Simulation summary

Calculations on hexagonal N₂SbSnTi₄ (P6̄m2) with r²SCAN yield an EFG tensor eigenvalue Vzz for N of -0.43 ×10²¹ V/m², a N-site field-gradient asymmetry parameter of 0.00, a magnitude of the N quadrupole coupling constant of 0.212 MHz and a highest nuclear quadrupole resonance frequency of nitrogen of 0.159 MHz.
With r2SCAN+rVV10 shifted to the HSE06 gap, we obtain for monoclinic BiKMgS₃ (P2₁/m) a principal refractive index at 589 nm (axis inclined 19° to c) of 2.32, a refractive index n at 31° from [100] (λ = 589 nm) of 2.61 and a refractive index along the b axis at 589 nm of 2.70.